First-principles data

SevenNet-0 (machine-learned potential) run on CoNi7 (space group Fm-3m, no. 225) finished: lowest optical phonon at the zone centre (negative if imaginary) = 140.2 cm⁻¹
HSE06 run on cubic CaVO3 (space group Pm-3m), on the lattice of SrVO3 finished: net magnetic moment = 0.20 μB per atom
HSE06+D3 run on Sr3Bi2S6 (space group R-3m, no. 166), lattice fixed to that of Sr3Bi2Se6 finished: mean distance to the nearest neighbour = 2.927 Å, mean distance from the S site to its first shell of neighbours = 2.980 Å
HSE06 run on InBPSb (space group P-4m2) finished: calculated band gap = 0.00 eV
v2-sregTM run on Y3Sc3AsTe5 (space group Cm) finished: calculated band gap = 0.00 eV
MACE-MPA-0 (machine-learned potential) run on CaPdRuGe2 (space group I-4m2) finished: formation energy = -0.62 eV per atom
r²SCAN+rVV10 run on Ga4BN4As (space group R3m), on the lattice of Al4BN4As finished: calculated band gap = 0.00 eV
rev-vdW-DF2 run on Sn4Se5Te3 (space group P3m1, no. 156) finished: volume = 27.5 Å³ per atom
AM05 run on VPt (space group P4/nmm, no. 129) (remark: doubtful: it includes the strain energy of another functional's geometry) finished: formation energy = -0.40 eV per atom
r²SCAN run on CuAl3As2Te2 (space group P-4m2) finished: formation energy = -0.51 eV per atom
HSE06+D3(BJ) run on Al7PAs6 (space group R3m, no. 160) finished: calculated smallest direct gap = 2.854 eV
rev-vdW-DF2 run on NbPt2Se4Te2 (space group Cm, no. 8), under uniaxial strain of -0.5% in the [010] direction finished: volume = 23.2 Å³ per atom
PBEsol run on In2Au4SbP (space group I4/mmm, no. 139) finished: volume = 21.0 Å³ per atom
PBEsol+DMFT run on AuPd3 (space group Cmmm, no. 65) finished: largest lasting moment of a d shell in the paramagnet = 0.119 μB, largest instantaneous moment of a d shell = 0.700 μB, mass enhancement of the quasiparticles = 1.204
r²SCAN+D3(BJ) run on TlInCl6 (space group C2), -3.6% biaxial strain in the (001) plane, other dimensions held (remark: doubtful) finished: hole mass (harmonic mean over directions) = 1.955 m_e
r²SCAN run on AuSbSe (space group C2/m, no. 12), lattice fixed to that of AuSbTe finished: density of states within about 0.2 eV of the Fermi level = 0.180 states/eV per atom